F interstitial defect in a low-density amorphous InGaZnO4 network (5.24 g cm⁻³), charge -1, as a fluoride ion, with F bonded to Zn at 1.96 Å, Zn at 1.98 Å | r²SCAN (remark: a learned potential made the glass) | wavenumber of the highest harmonic normal mode of the defect in a frozen host 448 1/cm | atoms-in-molecules (AIM) charge on that fluorine atom -0.80 e